Within r2SCAN, an O atom (bonded to 3 In and 1 Zn at 2.06 to 2.27 Å) in amorphous In-Zn oxide (In:Zn = 5:1) (defect-free, quenched sample 6) (remark: such values missed their lab check; a learned potential made the glass) is found to have a ¹⁷O QCC (C_Q) of -0.87 MHz and an EFG asymmetry parameter η of 0.66. Within r²SCAN on HSE06 geometries, Mo_Si in 4H-SiC (4H polytype, charge -1, spin 3/2, on the quasi-cubic site of Si, about Cs symmetry, nucleus: C with 3 Si at 1.85 Å and 1 Mo at 2.09 Å, 2.09 Å from the atom with the most spin) (remark: in a test radical the isotropic part was over 25% off the all-electron value) is found to have a ¹³C Fermi contact term a of -8.43 MHz and a dipolar ¹³C hyperfine coupling constant T (A∥ = a_iso + 2T) of 0.53 MHz. The reaction HF(g) → F(surface) + 1/2 H2(g) on Si(111)(2×2) + 2.6 F/nm², adsorbed on the bare adatom–rest-atom surface (lateral cell area of 1.53 nm²) was studied in HSE06//r²SCAN+rVV10 (remark: r2SCAN+rVV10 missed its lab check on metals; a rebuilt layer, which a real surface needn't reach), where its cumulative average reaction energy up to this coverage, starting from zero equals -2.00 eV. O trapped at a vacancy of N in NbN (space group P-6m2) (O next to 6 Nb and 2 N) was studied in RPBE on rescaled r²SCAN geometries (remark: not checked against measurements), where its interstitial O–vacancy binding energy without zero-point correction (positive = attractive) equals 5.63 eV and its zero-point-corrected vacancy binding energy E_bind of interstitial O (ZPE from r2SCAN, positive when binding is favorable) equals 5.67 eV. A Si atom (bonded to N and 3 C; one of 2 alike) of intact adsorbed SiMe3(NHSiMe3) on bare GaAs(110) (coverage 0.74 per nm²) was studied in PBEsol ΔSCF on r²SCAN+rVV10 geometries (remark: its lab check passed, but had no case like this), where its Si 2p3/2 core-level binding energy (CLBE, from the surface's pre-adsorption vacuum level, aligned to one measured peak) equals 106.11 eV. the reaction Cu(P(CH3)3)Cp(g) + 1/2 H2(g) → Cu(s) + CpH(g) + P(CH3)3(g) was studied in ωB97M(2) with measured sublimation enthalpies (remark: the same calculation in ωB97M-V missed its lab check), where its heat of reaction at 298 K (ΔH) equals 0.28 eV. the reaction Sc(N(CH3)2)3* → Sc(N(CH3)2)2* + N(CH3)2* on Al/Sc-terminated Al3Sc(111) precovered with 5.4 C2H5 per nm² (simulation cell of 2.03 nm² in the surface plane) was studied in rev-vdW-DF2 (remark: the layer rearranges into a higher form than its reference, and a lower one may exist), where its Sc-N bond length in the transition state (breaking bond) equals 3.21 Å, its magnitude of the TS imaginary frequency with the slab atoms held fixed equals 4 cm^-1, its net Bader charge of the adsorbate at the transition state equals -0.08 e and its ZPE(TS) − ZPE(reactant state) equals 0.04 eV. Within r2SCAN, an isolated 1.76 nm thick (0001) slab of NbSi2 (space group P6_222) (8 atomic layers thick, [11-20] transport at 300 K, states projected onto atom-centered spheres) is found to have a proportion of the total ballistic conductance G_bal on the Nb and Si atoms of plane 7 from the top of 11.6 % and a proportion of the total ballistic conductance G_bal on the Nb and Si atoms of plane 8 from the top of 24.2 %. Within HSE06//r²SCAN+rVV10, GaN(0001) after 5.7 HF per nm² adsorb on a surface having three Ga–OH and one Ga–H2O per four top-layer Ga atoms (lateral cell area of 1.05 nm²) (remark: a rebuilt layer, which a real surface needn't reach; the polar slab has an unscreened field; the starting surface has a lower form) is found to have a modification-induced vacuum level shift, measured against the potential deep inside the slab of 0.85 eV. An H atom (neighbours In at 1.97 Å (which has 3 O), In at 2.07 Å (5 O); nearest O at 2.40 and 2.69 Å) at an O vacancy with one H 2.3 Å away (charge 0; as H on metal; the missing O was bonded to 2 In and 1 Ga; the metals nearest to the vacant site are Ga at 1.7 Å, In at 1.8 Å, In at 2.5 Å, Ga at 2.9 Å and Zn at 3.1 Å) in non-crystalline In–Ga–Zn oxide with [In]:[Ga]:[Zn] = 2:3:1 was studied in LAK on r²SCAN geometries (remark: a learned potential made the glass; this form is never the stable one in HSE06), where its l = 0 component of the spin population in the atom's PAW augmentation sphere equals 0.087 electrons. Within DD-RSH-CAM, K_i in ferroelectric LiNbO3 (space group R3c) (remark: a lower state may be missing; the guest may have taken a host atom's site; a further charge may be stable; this method missed its lab check) is found to have a most positive stable charge state of 1 e and a lowest stable defect charge state of 0.00 e. N on O's site near the interface of amorphous HfO2 on amorphous InGaZn4O7 (4.0 Å into the amorphous InGaZn4O7 from interface 2, at a site bonded to 1 Ga + 2 Zn) was studied in HISS (remark: one site in one model; a metastable level in HSE06; the glass itself may hold the carrier; includes a wider rearrangement of the stack; not converged with the cell's size; the same calculation in HSE06 missed its lab check), where its thermodynamic transition level ε(+4/+3) relative to the valence band maximum of amorphous InGaZn4O7 equals 2.67 eV.